Calculated properties

| crystal | space group | case | functional | calculated band gap [eV] |
|---|---|---|---|---|
| AlBNP | #25 | +2.4% axial strain in the [001] direction | LDA | 0.00 |
| HfWSi | #46 | - | HISS | 0.00 |
| cubic spinel CdIn2O4 | - | -1% axial strain in the [001] direction | PBE0 | 3.25 |
| NiCu2In | #123 | - | PBEsol+DMFT | 0.00 |